Simulation summary

compound & case & functional & remark & result \\
\hline
gaseous RuI3 & name: ruthenium triiodide & PBE0-D3(BJ)//ωB97X-D3(BJ) & - & electronic energy of the sextet relative to the quartet 0.15 eV; electronic energy of the doublet relative to the quartet 0.42 eV \\
gaseous CoO(OH)⁺ & quartet, cation of: hydroxooxocobalt & r²SCAN-D4//ωB97X-D3(BJ) & a ground state's spin is unsure & electronic energy of the sextet relative to the quartet 0.07 eV \\
gaseous W(CO)2⁺ & quartet, cation of: dicarbonyltungsten & PBE0-D3(BJ)//ωB97X-D3(BJ) & a ground state's spin is unsure & electronic energy of the sextet relative to the quartet 0.23 eV \\
gaseous Mo(NMe2)2⁻ & quartet, anion of: bis(dimethylamido)molybdenum & PBE0-D3(BJ)//ωB97X-D3(BJ) & - & electronic energy of the sextet relative to the quartet 0.18 eV \\
gaseous MnMe(CO)⁻ & quartet, anion of: carbonyl(methyl)manganese & PBE0-D3(BJ)//ωB97X-D3(BJ) & - & electronic energy of the sextet relative to the quartet 0.19 eV \\
gaseous Fe(acac)2⁻ & quartet, anion of: bis(acetylacetonato)iron & r²SCAN-D4//ωB97X-D3(BJ) & - & electronic energy of the sextet relative to the quartet 0.15 eV \\
gaseous OsS⁻ & quartet, anion of: osmium monosulfide & PBE0-D3(BJ)//ωB97X-D3(BJ) & - & electronic energy of the sextet relative to the quartet 0.39 eV \\
gaseous W(OMe) & name: methoxotungsten & B2GP-PLYP-D3(BJ)//ωB97X-D3(BJ) & a ground state's spin is unsure & electronic energy of the sextet relative to the quartet 0.13 eV \\
gaseous RuFCl⁺ & quartet, cation of: chlorofluororuthenium & r²SCAN-D4//ωB97X-D3(BJ) & - & electronic energy of the sextet relative to the quartet 0.01 eV \\
gaseous RuCl2Br2⁻ & quartet, anion of: dibromodichlororuthenium & PBE0-D3(BJ)//ωB97X-D3(BJ) & - & electronic energy of the sextet relative to the quartet 0.07 eV; electronic energy of the doublet relative to the quartet 0.42 eV \\
gaseous CoOCl2 & name: dichlorooxocobalt & B2GP-PLYP-D3(BJ)//ωB97X-D3(BJ) & - & electronic energy of the sextet relative to the quartet 0.13 eV \\
gaseous Cr(acac)2⁻ & quartet, anion of: bis(acetylacetonato)chromium & PBE0-D3(BJ)//ωB97X-D3(BJ) & - & electronic energy of the sextet relative to the quartet 0.31 eV \\